Relaxed structures from a DFT study of randomly placed Si vacancies in FeSi2 (P4/mmm); 6.2 per 100 lattice sites, or 9% of the Si sites, begun with parallel moments

They can include metastable forms, forms that only their symmetry keeps from distorting, and reference structures, such as a clean host or a free molecule. Many lattices were held, and may come from another functional. Learned potentials proposed many of the starting structures, and made any amorphous part.

A periodic cell (64 Fe and 116 Si atoms, net moment 2.1 μB), relaxed in PBEsol with the lattice free:
180
Lattice="-2.6531 8.0023 -10.1894 2.6716 -7.9858 -10.1812 -13.3228 -2.6683 0.0143" pbc="T T T"
Si -12.11 -1.322 -19.015
Si -9.319 -1.3 -18.962
Si -6.588 -1.3 -18.96
Si -3.798 -1.323 -18.931
Si -12.018 -1.361 -16.664
Si -4.102 1.333 -16.704
Si -12.04 -4.004 -16.628
Si -9.201 -3.989 -16.616
Fe -3.911 -3.891 -16.613
Si -9.288 -1.316 -16.632
Si -6.683 -1.278 -16.641
Si -1.349 1.246 -16.645
Si -3.763 -1.542 -16.455
Fe -5.448 -2.752 -15.394
Fe -10.61 -5.327 -15.321
Fe 0.07 -2.659 -15.296
Fe -10.655 -2.648 -15.295
Fe -5.274 -0.061 -15.308
Fe -13.304 0.012 -15.288
Fe -10.657 0.012 -15.278
Fe -2.682 0.079 -15.31
Fe -2.661 2.704 -15.315
Fe -7.989 -5.313 -15.167
Fe -5.276 -5.227 -15.186
Fe -8.01 -2.63 -15.21
Fe -7.989 -0.008 -15.205
Fe 0.009 0.012 -15.228
Fe -8.007 2.714 -15.207
Fe -5.283 2.688 -15.236
Si -1.579 -1.551 -14.238
Si -3.835 -3.784 -14.049
Si -6.617 1.323 -13.979
Si -9.32 -6.628 -13.884
Si -6.622 -6.638 -13.938
Si -11.999 -4.015 -13.897
Si -9.339 -3.996 -13.88
Si -6.654 -3.971 -13.904
Si 1.26 -3.956 -13.924
Si -11.993 -1.357 -13.884
Si -6.524 -1.354 -13.884
Si -9.293 -1.32 -13.888
Si -3.975 1.243 -13.909
Si -11.998 1.337 -13.882
Si -9.311 1.34 -13.889
Si -1.351 1.321 -13.909
Si -6.633 4.017 -13.891
Si -3.969 3.983 -13.897
Si -1.33 3.988 -13.875
Si -3.952 -3.952 -11.66
Si -3.937 -1.335 -11.664
Si -1.233 -1.322 -11.708
Si -6.646 -6.66 -11.583
Si -1.302 -6.659 -11.583
Si -11.959 -6.505 -11.571
Si -6.666 -3.994 -11.583
Si -1.284 -3.94 -11.591
Si -9.35 -1.323 -11.564
Si -9.334 1.351 -11.554
Si -6.634 1.367 -11.618
Si -3.978 1.361 -11.566
Si -1.315 1.489 -11.556
Si -6.597 4.03 -11.554
Si -3.864 3.99 -11.551
Si -3.97 -6.656 -11.548
Si -9.321 -6.639 -11.547
Si 1.361 -6.63 -11.542
Si -9.441 -3.97 -11.535
Si -11.975 -1.403 -11.531
Si -6.625 -1.336 -11.54
Si -12.1 1.329 -11.533
Si -14.626 3.89 -11.545
Si -11.981 3.996 -11.537
Si -9.287 4.019 -11.528
Fe -0.002 -7.979 -10.282
Fe 0.016 -5.276 -10.258
Fe -7.993 -2.674 -10.263
Fe -5.27 -2.691 -10.277
Fe -7.983 0.028 -10.294
Fe -5.294 0.028 -10.262
Fe -10.63 -7.954 -10.249
Fe -7.966 -7.984 -10.169
Fe -5.314 -7.993 -10.191
Fe -2.65 -7.973 -10.164
Fe -7.959 -5.32 -10.178
Fe -5.309 -5.322 -10.203
Fe -2.642 -5.301 -10.235
Fe -2.646 -2.649 -10.151
Fe 0.009 -2.636 -10.153
Fe -10.638 0.033 -10.171
Fe -2.645 -0.005 -10.246
Fe -0.018 0.021 -10.194
Fe -10.632 2.689 -10.194
Fe -7.95 2.687 -10.214
Fe -5.318 2.679 -10.162
Fe -5.303 5.319 -10.233
Fe -13.28 5.352 -10.16
Fe -7.958 5.358 -10.171
Fe -10.621 -5.32 -10.108
Fe -10.612 -2.602 -10.091
Fe -13.277 -0.006 -10.11
Fe -13.279 2.712 -10.099
Fe -2.68 2.668 -10.109
Fe -10.616 5.334 -10.132
Fe -2.668 5.347 -10.148
Si -11.977 -3.977 -8.86
Si -4.096 -1.315 -8.859
Si -9.322 -6.658 -8.811
Si -6.615 -6.614 -8.789
Si -3.935 -6.625 -8.756
Si -1.177 -6.638 -8.849
Si 1.349 -4.078 -8.835
Si -9.281 -3.967 -8.804
Si -3.976 -3.987 -8.817
Si -1.285 -3.977 -8.84
Si -6.631 -3.842 -8.827
Si -11.972 -1.32 -8.787
Si -9.171 -1.3 -8.811
Si -1.35 -1.31 -8.83
Si -6.651 1.209 -8.836
Si -11.955 1.347 -8.774
Si -3.987 1.342 -8.827
Si -1.31 1.324 -8.822
Si -14.639 1.35 -8.85
Si -9.26 1.356 -8.775
Si -14.739 4.041 -8.795
Si -11.985 4.014 -8.764
Si -6.631 4.009 -8.726
Si -4.016 4.132 -8.707
Si -9.237 3.967 -8.649
Si -9.29 -6.665 -6.479
Si -3.997 -4.131 -6.471
Si -11.988 -3.982 -6.505
Si -9.304 -3.969 -6.481
Si -6.638 -3.984 -6.48
Si -1.346 -4.003 -6.495
Si 1.333 -4.026 -6.492
Si -11.97 -1.305 -6.452
Si -6.667 -1.295 -6.492
Si -4.015 -1.338 -6.504
Si -1.338 -1.313 -6.49
Si -9.293 -1.191 -6.469
Si -14.64 1.354 -6.506
Si -4.015 1.368 -6.491
Si -1.34 1.363 -6.479
Si -6.808 1.454 -6.505
Si -6.515 -6.663 -6.446
Si -11.835 1.346 -6.446
Si -4.184 4.245 -6.261
Fe -2.66 2.681 -5.172
Fe -10.649 -5.325 -5.123
Fe -7.998 -5.328 -5.088
Fe -13.316 -2.659 -5.074
Fe -10.639 -2.671 -5.103
Fe -7.99 -2.674 -5.07
Fe -5.315 -2.657 -5.082
Fe -2.665 -2.656 -5.116
Fe 0.001 -2.64 -5.124
Fe -13.31 0.014 -5.086
Fe -5.312 0.008 -5.11
Fe -2.659 0.005 -5.094
Fe -5.371 2.615 -5.148
Fe -10.655 -0.02 -5.026
Fe -7.958 0.001 -5.031
Si -11.974 -4.013 -3.701
Si -9.321 -4.001 -3.695
Si -6.649 -3.982 -3.686
Si -11.973 -1.317 -3.708
Si -9.305 -1.325 -3.696
Si -6.646 -1.301 -3.719
Si -4.001 -1.287 -3.716
Si -1.336 -1.33 -3.698
Si -6.657 1.398 -3.705
Si -1.352 1.38 -3.72
Si -4.003 1.47 -3.742
Si -11.975 -1.368 -1.378
Si -9.305 -1.355 -1.359
Si -6.635 -1.336 -1.364
Si -3.974 -1.322 -1.368
Si -1.321 -1.355 -1.346
Fe -13.277 -2.686 -0.115

A periodic cell (64 Fe and 116 Si atoms, net moment 1.2 μB), relaxed in PBEsol with the lattice free:
180
Lattice="5.336 -5.3176 10.2042 10.695 8.0053 0.003 -5.3341 7.9913 10.2109" pbc="T T T"
Si 1.309 1.221 1.352
Si 4.034 3.977 1.393
Si 6.715 3.975 1.37
Si 9.491 6.64 1.352
Si 6.721 6.658 1.402
Si 1.358 1.307 3.704
Si 1.354 4.006 3.681
Si 4.026 3.993 3.728
Si 6.662 3.985 3.708
Si 9.351 3.982 3.685
Si 9.408 6.662 3.7
Si 6.674 9.341 3.709
Si 9.359 9.326 3.703
Si 4.015 1.244 3.762
Si 3.993 6.668 3.764
Si 6.712 6.67 3.753
Si 12.143 6.677 3.77
Fe 5.359 5.321 5.005
Fe 8.052 5.306 5.016
Fe 5.36 8.024 5.01
Fe 8.057 8.02 5.035
Fe 5.386 0.039 5.147
Fe 0.003 2.663 5.088
Fe 2.67 2.672 5.098
Fe 5.343 2.665 5.117
Fe 8.013 2.667 5.115
Fe -0.015 5.328 5.068
Fe 2.627 5.33 5.061
Fe 10.694 5.327 5.117
Fe 10.704 8.011 5.107
Fe 8.037 10.668 5.107
Fe 2.65 0.043 5.186
Fe 13.336 5.301 5.155
Si 4.001 -1.318 6.346
Si 4.023 4.125 6.445
Si 6.683 9.222 6.446
Si 1.335 1.348 6.505
Si 4.017 1.379 6.517
Si 6.663 1.376 6.52
Si 9.355 1.358 6.489
Si -1.333 4.019 6.493
Si 1.343 4.017 6.469
Si 9.334 4.029 6.491
Si 12.018 4.004 6.498
Si 6.668 4.124 6.459
Si -1.297 6.673 6.525
Si 1.382 6.702 6.466
Si 9.237 6.663 6.457
Si 11.994 6.668 6.52
Si 4.023 9.216 6.469
Si 9.354 9.311 6.496
Si 6.697 11.971 6.487
Si 1.332 1.336 8.845
Si 9.349 1.347 8.832
Si 12.027 1.319 8.833
Si 1.309 4.038 8.812
Si 4.01 3.984 8.781
Si 6.685 4.016 8.805
Si 12.021 4.028 8.844
Si 9.362 4.118 8.838
Si 6.85 6.701 8.828
Si 1.117 6.822 8.813
Si 3.949 9.349 8.823
Si 6.745 9.339 8.777
Si 9.368 9.265 8.847
Si 3.998 11.984 8.82
Si 6.701 11.999 8.82
Si 4.01 1.237 8.851
Si 6.672 1.243 8.857
Si -1.336 4.113 8.856
Si 14.708 4.113 8.854
Si -3.955 6.665 8.882
Si 12.006 6.691 8.873
Si -1.186 9.169 8.923
Si 4.004 6.698 8.957
Fe 5.415 8.015 10.014
Fe 5.363 5.332 10.139
Fe 2.654 5.363 10.058
Fe 5.395 10.657 10.117
Fe 5.318 13.298 10.13
Fe 10.704 0.01 10.203
Fe -0.004 2.683 10.186
Fe 2.679 2.693 10.191
Fe 5.331 2.702 10.197
Fe 8.015 2.688 10.187
Fe 10.681 2.668 10.214
Fe 13.35 2.67 10.213
Fe -2.697 5.317 10.218
Fe 0.044 5.332 10.245
Fe 13.341 5.341 10.232
Fe -2.684 7.985 10.203
Fe 2.619 8.006 10.153
Fe 2.691 10.631 10.192
Fe 8.047 10.676 10.215
Fe 2.686 13.322 10.227
Fe 5.354 -2.676 10.282
Fe 8.041 -2.69 10.255
Fe 2.645 0.038 10.254
Fe 5.34 0.04 10.29
Fe 8.058 0.032 10.256
Fe 8.001 5.334 10.258
Fe 10.695 5.333 10.251
Fe 8.022 8.047 10.289
Fe 10.7 8.045 10.268
Fe 0.001 10.64 10.299
Fe 0.045 7.974 10.433
Si -1.396 6.646 11.403
Si 3.989 -1.326 11.522
Si 6.705 -1.345 11.522
Si 6.556 6.705 11.541
Si 9.331 6.683 11.537
Si 4.038 11.857 11.539
Si 6.656 12.074 11.55
Si 9.349 1.334 11.611
Si 1.332 1.352 11.598
Si 4.017 1.374 11.586
Si 6.664 1.35 11.567
Si -1.338 4.024 11.611
Si 1.363 4.036 11.58
Si 6.664 4.042 11.567
Si 9.349 4.013 11.589
Si 12.032 4.038 11.576
Si 14.727 4.003 11.561
Si 3.975 4.178 11.55
Si 12.021 6.687 11.593
Si -1.366 9.308 11.639
Si 1.448 9.329 11.588
Si 6.576 9.342 11.555
Si 9.346 9.367 11.612
Si 1.534 6.606 11.66
Si 3.994 9.263 13.846
Si 3.996 -1.315 13.884
Si 3.968 1.37 13.928
Si 6.661 1.358 13.898
Si 1.337 1.497 13.95
Si 6.668 4.023 13.911
Si 9.363 4.007 13.924
Si 3.841 4.057 13.923
Si 3.942 6.687 13.903
Si 6.655 6.678 13.901
Si 9.357 6.687 13.894
Si 12.023 6.707 13.922
Si 1.355 9.292 13.938
Si 6.667 9.341 13.906
Si 9.377 9.395 13.942
Si 6.723 12.031 13.903
Si -1.189 4.11 13.972
Si 1.282 6.528 14.024
Fe 5.324 2.699 15.22
Fe 7.977 2.705 15.244
Fe 2.658 0.004 15.287
Fe 5.356 5.347 15.291
Fe 8.027 5.356 15.298
Fe 10.697 5.369 15.307
Fe 8.018 8.008 15.293
Fe 10.694 8.013 15.305
Fe 5.348 10.669 15.296
Fe 8.006 10.671 15.298
Fe -0.031 2.653 15.385
Fe 2.7 2.667 15.388
Fe 2.683 8.004 15.402
Fe 5.369 8.003 15.37
Fe 0.017 5.325 15.465
Fe 2.719 5.353 15.467
Si 1.348 1.331 16.728
Si -1.356 3.98 16.735
Si 1.339 3.982 16.694
Si 6.697 3.99 16.721
Si 6.699 6.644 16.713
Si 4.035 6.667 16.739
Si 9.363 6.656 16.687
Si 6.696 9.345 16.7
Si 9.356 9.335 16.689
Si 4.078 3.975 16.762
Si 1.342 6.687 16.817
Si 1.379 4.09 19.043
Si 9.353 9.355 19.02
Si 6.66 6.535 19.067
Si 3.956 6.615 19.088
Fe 10.666 10.684 20.327

A periodic cell (64 Fe and 116 Si atoms, net moment 1.7 μB), relaxed in PBEsol with the lattice free:
180
Lattice="-10.6451 -5.3316 0.0048 5.3302 -8.0037 -10.2082 5.323 -8.0074 10.2072" pbc="T T T"
Si -3.968 -11.987 -8.82
Si -1.305 -11.996 -8.783
Si 3.895 -9.33 -8.846
Si -3.986 -14.535 -6.453
Si 3.882 -12.024 -6.454
Si -3.993 -9.476 -6.462
Si -1.327 -9.382 -6.49
Si 3.995 -9.35 -6.492
Si 4.145 -6.673 -6.499
Si 1.348 -6.645 -6.528
Si -1.332 -14.633 -6.445
Si -1.333 -12.014 -6.406
Si 1.337 -9.364 -6.271
Fe -0.037 -7.944 -5.178
Fe 2.694 -7.937 -5.199
Fe -2.665 -16.001 -5.095
Fe 2.646 -13.357 -5.087
Fe 0.026 -13.34 -5.085
Fe 5.325 -13.348 -5.083
Fe 0.017 -10.677 -5.092
Fe 2.662 -10.681 -5.089
Fe 5.321 -10.678 -5.113
Fe -2.663 -7.999 -5.139
Fe 2.651 -5.34 -5.123
Fe -2.637 -13.356 -5.015
Fe -5.347 -10.644 -5.035
Fe -2.634 -10.626 -5.005
Fe 5.29 -8.031 -5.03
Fe -0.001 -5.336 -5.049
Si -1.309 -17.433 -3.763
Si -3.986 -12.005 -3.762
Si 1.333 -12.017 -3.776
Si 3.874 -9.328 -3.751
Si -3.989 -14.68 -3.716
Si -1.211 -14.683 -3.742
Si 3.875 -14.703 -3.74
Si -1.296 -12.013 -3.715
Si 3.98 -12.021 -3.731
Si 6.672 -12.018 -3.707
Si -6.638 -9.321 -3.693
Si -3.975 -9.295 -3.682
Si -1.198 -9.337 -3.732
Si 1.335 -6.809 -3.732
Si -4.005 -6.664 -3.727
Si -1.349 -6.684 -3.708
Si 3.974 -6.665 -3.7
Si 1.354 -4.03 -3.705
Si -1.297 -17.355 -1.43
Si 1.474 -17.316 -1.385
Si -3.992 -14.663 -1.396
Si -1.289 -14.683 -1.406
Si 6.556 -14.698 -1.423
Si 9.274 -14.69 -1.375
Si 3.989 -12.107 -1.398
Si -4.013 -11.961 -1.404
Si -1.332 -12.006 -1.385
Si 1.349 -12.021 -1.412
Si 6.642 -12.012 -1.351
Si -1.357 -9.313 -1.384
Si 1.327 -9.322 -1.434
Si 3.972 -9.331 -1.411
Si -9.267 -6.682 -1.377
Si -1.469 -6.663 -1.361
Si 1.319 -6.679 -1.383
Si 3.986 -6.555 -1.362
Si -4.026 -4.118 -1.36
Si -1.329 -4.008 -1.369
Si 1.45 -3.997 -1.355
Si 1.486 -14.703 -1.316
Si -4.128 -9.183 -1.336
Si -6.503 -6.754 -1.341
Fe -2.63 -15.99 -0.093
Fe 7.994 -13.357 -0.058
Fe 5.289 -10.655 -0.096
Fe -2.648 -2.664 -0.107
Fe 0.014 -18.653 -0.036
Fe 2.664 -18.679 0.046
Fe 5.335 -18.655 0.002
Fe 0.002 -16.026 0.002
Fe 5.326 -16.003 0.011
Fe 7.985 -16.013 -0.021
Fe 5.322 -13.374 -0.049
Fe -2.659 -13.338 0.003
Fe -0.001 -13.338 0.003
Fe -2.652 -10.677 -0.021
Fe 0.001 -10.677 0.014
Fe 2.665 -10.675 -0.01
Fe 0.006 -7.993 0.019
Fe 2.678 -8.002 0.027
Fe 5.322 -8.011 -0.011
Fe -10.633 -5.343 -0.005
Fe -7.97 -5.343 -0.022
Fe -0.007 -5.333 -0.018
Fe -0.012 -2.655 0.011
Fe 2.677 -16.037 0.115
Fe 2.67 -13.303 0.066
Fe -5.294 -10.694 0.055
Fe -8.009 -7.959 0.067
Fe -2.636 -8.03 0.068
Fe 2.636 -5.363 0.066
Fe -5.337 -5.321 0.121
Fe -2.658 -5.315 0.068
Fe -5.325 -7.988 0.153
Si -3.993 -14.823 1.349
Si 4.023 -14.652 1.335
Si 9.32 -14.67 1.348
Si 6.674 -14.647 1.34
Si -6.657 -9.334 1.342
Si -3.997 -3.841 1.347
Si 1.327 -17.351 1.405
Si 4.081 -17.36 1.363
Si -1.459 -17.347 1.362
Si -1.339 -14.703 1.359
Si 1.352 -14.695 1.369
Si -3.994 -12.031 1.375
Si -1.331 -12.007 1.407
Si 1.379 -12.008 1.382
Si 4.166 -12 1.375
Si -3.98 -9.358 1.401
Si 4.016 -9.363 1.37
Si -1.332 -9.337 1.392
Si 1.345 -9.344 1.364
Si -6.679 -6.652 1.433
Si -3.989 -6.664 1.392
Si -1.329 -6.662 1.398
Si 1.333 -6.661 1.39
Si 4.01 -6.673 1.424
Si -9.325 -6.64 1.409
Si -1.373 -3.98 1.386
Si 1.315 -3.989 1.386
Si -1.334 -17.367 3.722
Si -3.982 -14.686 3.71
Si -1.334 -14.686 3.701
Si 1.334 -14.694 3.71
Si 3.996 -14.669 3.685
Si -3.987 -12.013 3.716
Si 1.354 -12.003 3.713
Si 4.035 -12.004 3.723
Si 6.66 -11.991 3.716
Si -3.992 -9.376 3.724
Si 3.995 -9.357 3.714
Si -6.65 -9.324 3.698
Si -1.34 -9.334 3.733
Si 1.326 -9.342 3.717
Si 1.319 -6.661 3.72
Si -1.345 -6.648 3.743
Si 1.303 -3.98 3.727
Si -1.333 -12.001 3.773
Si 3.993 -6.674 3.783
Si -4.006 -6.599 3.756
Fe -0.003 -16.01 5.046
Fe 0.028 -13.356 5.015
Fe -5.33 -8.027 5.047
Fe -2.666 -8.026 5.016
Fe 2.633 -8.042 5.04
Fe 5.349 -8.048 5.037
Fe 2.632 -5.312 5.034
Fe -2.659 -13.37 5.058
Fe 2.68 -13.335 5.083
Fe -5.298 -10.674 5.068
Fe -2.665 -10.681 5.095
Fe 0.036 -10.661 5.055
Fe 2.677 -10.689 5.133
Fe -0.001 -7.995 5.11
Fe -2.641 -15.999 5.156
Fe 5.327 -10.676 5.151
Si -1.348 -9.398 6.446
Si -3.983 -14.638 6.491
Si -1.284 -14.547 6.51
Si -4.007 -12.009 6.455
Si 1.225 -12.038 6.49
Si 3.979 -11.995 6.506
Si -3.999 -9.271 6.466
Si 1.324 -9.343 6.501
Si 3.996 -9.207 6.474
Si 1.437 -6.67 6.458
Si -3.962 -11.992 8.816
Si 3.993 -9.316 8.795
Si -1.294 -11.945 8.897
Si 1.245 -9.352 8.859
